When Pt solute substituting for Rh at the 60° dislocation with Burgers vector 1/2⟨110⟩ in cubic rhodium (Rh) [Fm-3m, cubic] (Burgers vector b = 1/2⟨110⟩, ξ = ⟨110⟩, glide on (111), linear defect density of 1 per 8.0 Å) is calculated with r2SCAN on PBEsol geometries (remark: this method missed its lab check in other metals), the dislocation binding energy Eb (Eb > 0 means attraction) is 0.12 eV.

When substitutional Te on the Si site at the 90° Shockley partial dislocation in cubic silicon (Si) [Fd-3m, cubic] (Burgers vector 1/6⟨112⟩, line along ⟨110⟩, glide plane (111), core structure: glide set, with the double-period reconstruction, one defect per 15.4 Å of line) is calculated with r2SCAN meta-GGA (remark: this method missed its lab check), the binding energy to the dislocation (positive = attractive) at a Fermi level 0.07 eV above the VBM is 0.41 eV and the binding energy to the dislocation (positive = attractive) at a Fermi level 0.59 eV above the VBM is 0.93 eV.

When Ti substituting for Si at the 90° Si-core basal Shockley partial in hexagonal silicon carbide (SiC) [P6_3mc, hexagonal] (4H polytype, Burgers vector 1/3⟨1-100⟩, line along ⟨11-20⟩, glide plane (0001), core structure: glide set, with the double-period reconstruction, one defect per 12.3 Å of line) is calculated with HSE06 on r2SCAN geometries (remark: the same calculation in r2SCAN missed its lab check in Si), the binding energy to the dislocation in charge state 0 (positive = attractive) is 0.86 eV.

We ran r2SCAN meta-GGA on Ge-site Ga at a perfect (undissociated) screw dislocation in cubic germanium (Ge) [Fd-3m, cubic] (Burgers vector 1/2⟨110⟩, line along ⟨110⟩, core structure: glide set, reconstructed with a double period, one defect per 16.1 Å of line) (remark: this method missed its lab check in Si; the clean dislocation would itself be charged) and found that its binding energy to the dislocation in charge state -1 (positive = attractive) is 0.15 eV.

We ran RPBE on PBEsol geometries on Au solute substituting for Cu at the 60° dislocation with Burgers vector 1/2⟨110⟩ in cubic copper (Cu) [Fm-3m, cubic] (Burgers vector b = 1/2⟨110⟩, ξ = ⟨110⟩, glide on (111), linear defect density of 1 per 7.6 Å) (remark: the same calculation in r2SCAN missed its lab check) and found that its dislocation binding energy Eb (Eb > 0 means attraction) is 0.21 eV.

We ran DFT (PBEsol) on mixed 1/2⟨111⟩ dislocation (character angle 71°) with an F interstitial in cubic tungsten (W) [Im-3m, cubic] (Burgers vector b = 1/2⟨111⟩, ξ = ⟨111⟩, glide on (110), linear defect density of 1 per 8.2 Å) (remark: the same calculation in r2SCAN missed its lab check) and found that its dislocation binding energy Eb (Eb > 0 means attraction) is 3.72 eV.

When Na on Ga's site at the threading screw (c-type) dislocation in GaN [P63mc] (Burgers vector [0001], line along [0001], lowest core structure found, one defect per 10.4 Å of line) is calculated with HSE06 on r2SCAN geometries (remark: the same calculation in r2SCAN missed its lab check in Si), the dislocation binding energy with the Fermi level at the middle of the band gap, positive if attractive, defect charge -2 in the bulk and +1 at the dislocation core is 3.43 eV, the binding energy to the dislocation in charge state +1 (positive = attractive) is 5.70 eV, the binding energy to the dislocation in charge state 0 (positive = attractive) is 4.33 eV, the binding energy to the dislocation in charge state -1 (positive = attractive) is 3.02 eV and the binding energy to the dislocation in charge state -2 (positive = attractive) is 1.90 eV.

When S on Ir's site at the 1/2⟨110⟩ edge dislocation in Ir [Fm-3m] (Burgers vector 1/2⟨110⟩, line along ⟨112⟩, glide plane (111), one defect per 9.4 Å of line) is calculated with DFT (PBEsol) (remark: the same calculation in r2SCAN missed its lab check in other metals), the dislocation binding energy Eb (Eb > 0 means attraction) is 2.98 eV.

We ran HSE06 on r2SCAN geometries on Mn_Ga substitutional defect at a 30° Shockley partial with As core in cubic gallium arsenide (GaAs) [F-43m, cubic] (Burgers vector 1/6⟨112⟩, line along ⟨110⟩, glide plane (111), core structure: glide set, with its core atoms paired along the line, one defect per 16.0 Å of line) (remark: the same calculation in r2SCAN missed its lab check in Si; includes the potential of a charged line, which depends on the cell) and found that its binding energy to the dislocation (positive = attractive) at a Fermi level 0.12 eV above the VBM is 0.66 eV and its binding energy to the dislocation (positive = attractive) at a Fermi level 0.93 eV above the VBM is 0.56 eV.

When interstitial N at the basal ⟨a⟩ edge dislocation in Ru [P63/mmc] (Burgers vector 1/3⟨11-20⟩, line along ⟨1-100⟩, glide plane (0001), one defect per 9.3 Å of line) is calculated with RPBE on PBEsol geometries (remark: the same calculation in r2SCAN missed its lab check in other metals), the dislocation binding energy Eb (Eb > 0 means attraction) is 1.83 eV.

We ran DFT (PBEsol) on substitutional Ge on the Mo site at the 1/2⟨111⟩ 71° mixed dislocation in cubic molybdenum (Mo) [Im-3m, cubic] (Burgers vector b = 1/2⟨111⟩, ξ = ⟨111⟩, glide on (110), linear defect density of 1 per 8.1 Å) (remark: the same calculation in r2SCAN missed its lab check in other metals) and found that its dislocation binding energy Eb (Eb > 0 means attraction) is 0.86 eV.

When substitutional Sb on the Al site at the 1/2⟨110⟩ edge dislocation in cubic aluminum (Al) [Fm-3m, cubic] (Burgers vector b = 1/2⟨110⟩, ξ = ⟨112⟩, glide on (111), linear defect density of 1 per 9.8 Å) is calculated with DFT (PBEsol) (remark: the same calculation in r2SCAN missed its lab check), the dislocation binding energy Eb (Eb > 0 means attraction) is 0.53 eV.